First-principles data

Si(111) surface with every top-layer Si capped by one OH, after 0.9 OH per nm² are exchanged for F, reaction OH(surface) + HF(g) → F(surface) + H2O(g), 1.15 nm² cell | rev-vdW-DF2//r²SCAN+rVV10 (remark: r2SCAN+rVV10 missed its lab check on metals) | avg. reaction energy, zero to current coverage: -0.30 eV
Br/Rh(111) with 8.0 Br atoms nm⁻² adsorbed on the originally clean surface, reaction HBr(g) → Br(surface) + 1/2 H2(g), 0.75 nm² cell | r²SCAN+rVV10 (remark: this method missed its lab check; r2SCAN+rVV10's magnetism here may be an artefact) | avg. reaction energy, zero to current coverage: -1.33 eV
O/Ir(100) with 10.2 O atoms nm⁻² adsorbed on the originally clean surface, reaction 1/2 O2(g) → O(surface), 1.18 nm² cell | rev-vdW-DF2//r²SCAN+rVV10 (remark: r2SCAN+rVV10 missed its lab check; a rebuilt layer, which a real surface needn't reach) | avg. reaction energy, zero to current coverage: -1.82 eV | mean energy of reaction for raising the coverage from 6.8 per nm² to this value: -1.23 eV
Ge(100)-(2×1), with one Cl on each dimer atom, after adsorbing 1.6 O per nm², reaction O(g) → O(surface), 1.28 nm² cell | r²SCAN+rVV10 (remark: this method missed its lab check on metals; a rebuilt layer, which a real surface needn't reach) | avg. reaction energy, zero to current coverage: -5.45 eV
S/Mo(211) with 8.3 S atoms nm⁻² adsorbed on the originally clean surface, reaction 1/2 S2(g) → S(surface), 0.97 nm² cell | RPBE//r²SCAN+rVV10 (remark: r2SCAN+rVV10 missed its lab check; a rebuilt layer, which a real surface needn't reach; r2SCAN+rVV10's magnetism here may be an artefact) | avg. reaction energy, zero to current coverage: -2.79 eV | mean energy of reaction for raising the coverage from 6.2 per nm² to this value: -2.27 eV
hydroxylated m-ZrO2(001) [7.5 bridging OH nm⁻², 0.9 OH nm⁻² → F], reaction OH(surface) + HF(g) → F(surface) + H2O(g), 1.07 nm² cell | HSE06//r²SCAN+rVV10 (remark: not checked against measurements) | avg. reaction energy, zero to current coverage: -0.51 eV
N/Al(100) with 9.4 N atoms nm⁻² adsorbed on the originally clean surface, reaction 1/2 N2(g) → N(surface), 1.27 nm² cell | r²SCAN+rVV10 (remark: this method missed its lab check; a rebuilt layer, which a real surface needn't reach) | avg. reaction energy, zero to current coverage: -2.09 eV | mean energy of reaction for raising the coverage from 6.3 per nm² to this value: -2.34 eV
F/Ag(111) with 27.8 F atoms nm⁻² adsorbed on the originally clean surface, reaction F(g) → F(surface), 0.86 nm² cell | r²SCAN+rVV10 (remark: this method missed its lab check; a rebuilt layer, which a real surface needn't reach) | avg. reaction energy, zero to current coverage: -3.39 eV
Cl/Pd(111) with 11.4 Cl atoms nm⁻² adsorbed on the originally clean surface, reaction 1/2 Cl2(g) → Cl(surface), 0.79 nm² cell | rev-vdW-DF2//r²SCAN+rVV10 (remark: r2SCAN+rVV10 missed its lab check; a rebuilt layer, which a real surface needn't reach; its electronic state is in doubt; r2SCAN+rVV10's magnetism here may be an artefact) | avg. reaction energy, zero to current coverage: -1.25 eV | mean energy of reaction for raising the coverage from 7.6 per nm² to this value: -0.84 eV
clean InP(110) surface after uptake of 1.4 Br atoms/nm², reaction 1/2 Br2(g) → Br(surface), 1.47 nm² cell | RPA@PBEsol//r²SCAN+rVV10 (remark: r2SCAN+rVV10 missed its lab check on metals) | avg. reaction energy, zero to current coverage: -1.32 eV
initially bare GaAs(110), after adsorbing 4.4 H per nm², reaction H(g) → H(surface), 1.35 nm² cell | RPBE//r²SCAN+rVV10 (remark: r2SCAN+rVV10 missed its lab check on metals) | avg. reaction energy, zero to current coverage: -2.26 eV
O/Nb(110) with 9.8 O atoms nm⁻² adsorbed on the originally clean surface, reaction H2O(g) → O(surface) + H2(g), 0.92 nm² cell | RPBE//r²SCAN+rVV10 (remark: r2SCAN+rVV10 missed its lab check) | avg. reaction energy, zero to current coverage: -1.85 eV